First-principles data

r²SCAN gives Sr2Cu3Au (Fmmm, no. 69) a product of resistivity and electron mean free path along the least favourable axis of 23.8 ×10⁻¹⁶ Ω m².
r2SCAN+U gives K4CoO4 (P42/nmc) an energy separation to the next valence band of the same spin of 0.00 eV.
r²SCAN predicts that Zr2AgIn2 (C2/m, no. 12) has an ε_2^inter(0.5 eV) of 72, an ε_2^inter(0.75 eV) of 51, an ε_2^inter(1 eV) of 38, an ε_2^inter(1.25 eV) of 33, an ε_2^inter(1.5 eV) of 26 and an ε_2^inter(2 eV) of 19.
r²SCAN predicts that Sc3Co2Cu (P4/mmm, no. 123) has a heat of formation of -0.30 eV/atom.
r2SCAN shifted to the HSE06 gap predicts that Ba2Sc2O5 (C2/c, no. 15) has a threshold energy for direct absorption of 1 per micrometer of 4.87 eV, a calculated absorption onset energy minus bandgap of 0.13 eV, a threshold energy for direct absorption of 10 per micrometer of 5.78 eV, a direct-transition absorption coefficient α(589 nm) of 0.00 per μm and an ideal solar cell efficiency η (thickness L = 0.5 μm, direct absorption) of 0.0 %.
r²SCAN gives Mg12RuZn6 (R-3, no. 148) a bulk modulus B of 53 GPa.
r2SCAN+rVV10 predicts that PaSn2Se4 (Pbam, no. 55) has a Pa spin moment magnitude (with SOC) of 0.88 μB.
r²SCAN gives MgCoGe2 (Cmcm, no. 63) an ε_2^inter(3 eV) of 21 and an ε_2^inter(5 eV) of 12.
r²SCAN predicts that La2YGaO (P4/mmm) has a mean net atomic charge of La from Bader analysis of 1.06 e, a mean net atomic charge of Y from Bader analysis of 1.27 e, a mean net atomic charge of Ga from Bader analysis of -1.87 e and a mean net atomic charge of O from Bader analysis of -1.53 e.
r²SCAN gives Sc4Ir3Al16 (P4/mmm, no. 123) (remark: metallic, and in good metals electrons carry most of the heat) a ratio of bulk to shear moduli (K/G) of 1.73, a longitudinal wave speed c_L of 6.26 km s⁻¹, a v_t of 3.57 km s⁻¹, an average sound speed v_avg of 3.97 km s⁻¹, a Debye temperature θ_D of 458 K and a minimal lattice thermal conductivity (k_min) of 1.1 W/m·K.
r²SCAN gives Lu2O2(O2) (C2/m, no. 12) a m*_DOS (electrons) of 6.3 mₑ, an effective density of states in the conduction band at 300 K of 3.9e+20 cm^-3, an energy separation to the next conduction band of 0.34 eV, a hole effective mass m_h* of 2.2 mₑ, a hole density-of-states effective mass of 3.9 mₑ and a VB effective density of states at 300 K of 2e+20 cm^-3.
r²SCAN gives neptunium-237 Mössbauer spectra of neptunium disilicide (I41/amd, no. 141) an isomeric shift of Np referred to NpAl2 of 16 mm/s.
r²SCAN predicts that Ta3Mo4Cr (P4/mmm, no. 123) has a Cr-site V_zz of -2.32 ×10²¹ V/m², a η of the EFG at Cr of 0.00, an abs(C_Q) for Cr of 8.42 MHz and a highest-frequency Cr NQR line of 4.21 MHz.
r²SCAN predicts that Pb2V2O5(SeO3)2 (P-1, no. 2) has a m*_DOS (electrons) of 9.1 mₑ, an effective density of states in the conduction band at 300 K of 6.9e+20 cm^-3, an energy separation to the next conduction band of 0.01 eV, a hole effective mass m_h* of 3.1 mₑ, a hole density-of-states effective mass of 4.7 mₑ and a VB effective density of states at 300 K of 2.6e+20 cm^-3.
r²SCAN gives TaNbCo (Fmmm, no. 69) an unscreened free-carrier plasma energy ħω_p of 3.55 eV, a smallest principal value of unscreened ħω_p of 3.40 eV, a lowest bulk plasmon energy of 20.62 eV, a −ε′/ε″ (633 nm) of 0.10, an α_s (opaque sample) of 36 % and a VLT (10 nm film) of 16 %.
r²SCAN gives La3Au2N (C2/c, no. 15) an avg. Bader vol. (La) of 23.6 Å^3, an avg. Bader vol. (Au) of 35.3 Å^3 and an avg. Bader vol. (N) of 15.5 Å^3.